transition-state theory on optB88-vdW//r2SCAN+rVV10 gives the reaction Hf(NMe2)4 → HfC8H24N4(H)* (in which the surface's O-H bond parts, with what it took from the surface in brackets; Hf(NMe2)4 = tetrakis(dimethylamido)hafnium) at a full inhibitor layer of (dimethylamino)dimethyl(3,3,3-trifluoropropyl)silane (bound by SiMe2(C2H4CF3)(NMe2) + H* → SiC5H10F3* + C2H7N; 1.7 per nm²), less one molecule per cell, on amorphous HfO2 with 6.7 OH/nm² (1.19 nm² cell, gas at 10 Pa) (remark: not checked against measurements; a product has no bond to the surface, and might desorb; one patch of a glass that a learned potential made; the product can fall back, so it assumes a further step that takes 1 s; with estimated vibrations) a base-10 logarithm of the per-site net rate in s⁻¹ at 150 °C, assuming no competing reactions of -7.1, a base-10 logarithm of the per-site net rate in s⁻¹ at 250 °C, assuming no competing reactions of -7.8 and a base-10 logarithm of the per-site net rate in s⁻¹ at 350 °C, assuming no competing reactions of -9.9.
optB88-vdW//r2SCAN+rVV10 gives the reaction Cu(dmap)2 → Cu(dmap)* + dmap* (Cu(dmap)2 = bis(1-dimethylamino-2-propoxo)copper) on clean TiN (100) facet (1.78 nm² cell) (remark: r2SCAN+rVV10 missed its lab check on barriers; a higher saddle may lie on the way; a lower path may exist; a structure isn't fully relaxed; the adsorbed molecule has a nearly broken bond) an energy barrier with respect to the adsorbed state of 0.69 eV.